Ca$_3$Mg$_6$SnGeSi$_3$ (10-10) surface (space group #173)
functional: DFT-r2SCAN
surface energy: 1.0 J/m2

Fe$_3$Co$_4$ (space group #139)
functional: DFT-r2SCAN
energy of formation: -0.2 eV/atom

Cu$_2$TiSe$_3$ (space group #59)
functional: r²SCAN+rVV10
shear modulus: 18 GPa
Young's modulus: 45 GPa

GdTiMoO6 (space group P212121)
functional: r²SCAN+U
shear modulus: 83 GPa
Young's modulus: 216 GPa

MgNi$_2$Ga (space group #194), no spin
functional: DFT-r2SCAN
volume: 14 Å³/atom

CrBO3 (space group R-3c)
functional: DFT-r2SCAN
net moment: 0.0 μB/atom

Tb$_2$Ir$_2$Ge (space group #15)
functional: DFT-r2SCAN
remark: 4f moments left out
net moment: 0.0 μB/atom

Li3UF6 (space group P2_1/m)
functional: r²SCAN+U
remark: the magnetic order is undecided
net moment: 0.3 μB/atom